Simulation summary

Ca6YSe8 (space group Fm-3m) by r2SCAN+rVV10 => absorption cross section per unit volume of a small sphere in water from 400 to 700 nm 0.30 μm²/μm³, absorption cross section per unit volume of a small sphere in water from 700 to 1350 nm 6.5 μm²/μm³
CsMoO2F3 (space group Imma) by r²SCAN => F 2p orbital occupancy per atom 5.6, occupied F 2p band center relative to the valence band maximum -2.92 eV